Simulation summary

* initially bare Si(100), with buckled dimers (p(2×2)), then modified (added Cl: 3.4 per nm²), recoil ejection of SiCl from the surface, kick along the outward normal to the group SiCl as a whole, which has 3 Si-Si bonds to the surface and whose Si lies 1.94 Å below the highest atom, 1.18 nm² cell at 0 K, one trajectory after a recoil of 9.252 eV: r2SCAN molecular dynamics largest slab-atom displacement at the moment the ejected SiCl comes clear 1.08 Å